[harmonic transition-state theory on rev-vdW-DF2] reaction Ru(hfac)* + O* → Ru* + CF3C(O)2CHC(CF3)O* on Ru(0001), hfac: hexafluoroacetylacetonate (remark: this method missed its lab check on barriers; the saddle is only one stage's, and another may be higher; a lower path, on which other bonds change too, may exist; the barrier may be far too high, as the path may not begin at the reactant's lowest pose; DFT didn't follow the whole path): base-10 logarithm of the per-site forward rate constant in s⁻¹ at 200 °C and unit coverages = -12.0, base-10 logarithm of the per-site forward rate constant in s⁻¹ at 300 °C and unit coverages = -7.5, base-10 logarithm of the per-site forward rate constant in s⁻¹ at 400 °C and unit coverages = -4.4, lg(k_rev/s⁻¹) at 300 °C, site-normalised, unit coverages = 1.8
[harmonic transition-state theory on rev-vdW-DF2] AlHI_ad → AlH_ad + I_ad on Al-terminated γ-TiAl (110) (remark: this method missed its lab check on barriers): log10 of the forward rate constant in s⁻¹ at 200 °C = 11.5, log10 of the forward rate constant in s⁻¹ at 300 °C = 11.7, log10 of the forward rate constant in s⁻¹ at 400 °C = 11.9, lg(k_rev/s⁻¹) at 300 °C, site-normalised, unit coverages = 11.6
[harmonic transition-state theory on optB88-vdW//rev-vdW-DF2] reaction Ni(acac)2* → Ni(acac)* + acac* on Al/Ni-terminated NiAl(110) precovered with 2.4 CH3 per nm², 1.64 nm² cell, acac: acetylacetonate (remark: the same calculation in rev-vdW-DF2 missed its lab check on clean surfaces' barriers; only an estimate, as no saddle converged; may be too fast, as any rise to the separated fragments isn't counted): log10 of the forward rate constant in s⁻¹ at 200 °C = 5.5, log10 of the forward rate constant in s⁻¹ at 300 °C = 6.8, log10 of the forward rate constant in s⁻¹ at 400 °C = 7.6
[harmonic transition-state theory on rev-vdW-DF2] reaction Rh(acac)3* → Rh(CH3C(O)CHC(CH2)O)(acac)2* + H* on Rh(111) precovered with 2.5 CH3 per nm², 1.57 nm² cell, acac: acetylacetonate (remark: this method missed its lab check on clean surfaces' barriers; the search may have missed a lower arrangement of the layer; may be too fast, as any rise to the separated fragments isn't counted): log10 of the forward rate constant in s⁻¹ at 200 °C = 10.4, log10 of the forward rate constant in s⁻¹ at 300 °C = 11.0, log10 of the forward rate constant in s⁻¹ at 400 °C = 11.4
[harmonic transition-state theory on rev-vdW-DF2] surface reaction Mo(C2H5)Br3* + H* ⟶ MoBr3* + C2H6* on the Mo(110) slab (remark: this method missed its lab check on barriers; a reactant or product has no intact minimum; further bonds break past the saddle): base-10 logarithm of the per-site forward rate constant in s⁻¹ at 200 °C and unit coverages = 2.4, base-10 logarithm of the per-site forward rate constant in s⁻¹ at 300 °C and unit coverages = 4.3, base-10 logarithm of the per-site forward rate constant in s⁻¹ at 400 °C and unit coverages = 5.7
[harmonic transition-state theory on rev-vdW-DF2] reaction AlH(N(CH3)3)* → AlH* + N(CH3)3* on Al-terminated θ-CuAl2(001) (remark: this method missed its lab check on barriers): log10 of the forward rate constant in s⁻¹ at 200 °C = 8.1, log10 of the forward rate constant in s⁻¹ at 300 °C = 9.0, log10 of the forward rate constant in s⁻¹ at 400 °C = 9.7, lg(k_rev/s⁻¹) at 300 °C, site-normalised, unit coverages = 8.7
[harmonic transition-state theory on rev-vdW-DF2] cyclo[CH(O)CHCHCHCH]_ads → Cp_ads + O_ads on the (111) facet of Ir (remark: this method missed its lab check on barriers): log10 of the forward rate constant in s⁻¹ at 200 °C = 2.5, log10 of the forward rate constant in s⁻¹ at 300 °C = 4.4, log10 of the forward rate constant in s⁻¹ at 400 °C = 5.7, lg(k_rev/s⁻¹) at 300 °C, site-normalised, unit coverages = 0.0
[harmonic transition-state theory on RPBE//rev-vdW-DF2] formation of SiCl2N(C(CH3)(NCH3))(CH3)* and Cl* from SiCl3N(C(CH3)(NCH3))(CH3)* on the Si-terminated (011) facet of RhSi in the MnP structure (indexed with b < a < c) (remark: a lower, chelated state may have been missed; the saddle is mainly another motion than the bond's breaking; the reactant is unbound in this method, so this means little): log10 of the forward rate constant in s⁻¹ at 200 °C = 5.6, log10 of the forward rate constant in s⁻¹ at 300 °C = 6.7, log10 of the forward rate constant in s⁻¹ at 400 °C = 7.6
[harmonic transition-state theory on rev-vdW-DF2] the reaction MoO(OH)Br2* → MoO2Br2* + H* on Si-terminated hexagonal MoSi2(10-11) (remark: this method missed its lab check on barriers): log10 of the forward rate constant in s⁻¹ at 200 °C = 7.6, log10 of the forward rate constant in s⁻¹ at 300 °C = 8.5, log10 of the forward rate constant in s⁻¹ at 400 °C = 9.2, lg(k_rev/s⁻¹) at 300 °C, site-normalised, unit coverages = 1.9
[harmonic transition-state theory on r²SCAN+rVV10//rev-vdW-DF2] dissociation of adsorbed CH into C and H adatoms on the Si-terminated NbSi2(10-12) surface (remark: the same calculation in rev-vdW-DF2 missed its lab check on barriers): log10 of the forward rate constant in s⁻¹ at 200 °C = -3.5, log10 of the forward rate constant in s⁻¹ at 300 °C = -0.6, log10 of the forward rate constant in s⁻¹ at 400 °C = 1.5, lg(k_rev/s⁻¹) at 300 °C, site-normalised, unit coverages = 4.4
[harmonic transition-state theory on optB88-vdW//rev-vdW-DF2] AlH3Br(a) → AlH2Br(a) + H(a) on the Al-terminated (110) face of Al3Ta (remark: the same calculation in rev-vdW-DF2 missed its lab check on barriers): log10 of the forward rate constant in s⁻¹ at 200 °C = 11.1, log10 of the forward rate constant in s⁻¹ at 300 °C = 11.5, log10 of the forward rate constant in s⁻¹ at 400 °C = 11.8, lg(k_rev/s⁻¹) at 300 °C, site-normalised, unit coverages = 12.5
[harmonic transition-state theory on rev-vdW-DF2] decomposition of adsorbed SiH2N(C(CH3)(NCH(CH3)2))(CH(CH3)2) to adsorbed SiHN(C(CH3)(NCH(CH3)2))(CH(CH3)2) and an adsorbed hydrogen atom on the silicon-terminated (111) surface of CoSi2 (remark: this method missed its lab check on barriers): log10 of the forward rate constant in s⁻¹ at 200 °C = 7.5, log10 of the forward rate constant in s⁻¹ at 300 °C = 8.5, log10 of the forward rate constant in s⁻¹ at 400 °C = 9.1, lg(k_rev/s⁻¹) at 300 °C, site-normalised, unit coverages = 7.0